First-principles data

DFT (r2SCAN) run on B2 TiRh (Pm-3m) finished: density = 8.48 g/cc, E_compound − E_competing phases = 46 meV per atom, E_coh = 5.83 eV atom⁻¹, electronic DOS g(EF) = 1.38 per eV per atom [experiment: TiRh (phase not stated): density = 8.31 g/cm³]
DFT (r2SCAN) run on cubic B2O3 (I213) finished: density = 1.49 g/cc, E_compound − E_competing phases = 47 meV per atom, E_coh = 6.68 eV atom⁻¹ [experiment: B2O3 (amorphous): density = 1.8 g/cm³; B2O3 (phase not stated): cohesive energy = 6.18 eV per atom]
hybrid DFT (HSE06) run on ErAgW2O8 (C2/m) finished: density = 8.46 g/cc, E_compound − E_competing phases = 7 meV per atom
DFT (PBE) run on hexagonal CaRu6B4 (P-6m2) finished: density = 8.84 g/cc, E_compound − E_competing phases = 203 meV per atom, E_coh = 6.22 eV atom⁻¹, electronic DOS g(EF) = 0.73 per eV per atom